{"formula": "K3Al2F9", "sg": "#176", "xc": "r²SCAN+rVV10", "density [g/cm³]": 2.09, "cohesive energy [eV/atom]": 4.83}
{"formula": "Ca2Si", "sg": "#225", "xc": "r2SCAN", "binding energy of a hydrogen-like donor [meV]": 25.6, "orbital radius of a hydrogen-like donor [Å]": 17.4, "static permittivity that screens a point charge": 16.1}
{"formula": "(01-12) CuBe4AlO6 surface", "sg": "#166", "xc": "r²SCAN+U", "ionization energy [eV]": 5.09}
{"formula": "Ta3Co2Pd2", "sg": "I4/mmm", "xc": "r2SCAN", "volume [Å³/atom]": 15.1}
{"formula": "(0001) Rh2Ir7HgSn8Bi2 surface", "sg": "#166", "xc": "r2SCAN", "surface energy [J/m2]": 0.35}
{"formula": "Sr2PdO3", "sg": "#44", "xc": "r²SCAN+rVV10", "computed least direct gap [eV]": 1.03}
{"formula": "Cu2InGaS4", "sg": "#82", "xc": "HSE06", "computed band gap [eV]": 1.71}
{"formula": "WSi2N4", "sg": "R3m", "xc": "r2SCAN", "computed band gap [eV]": 2.48}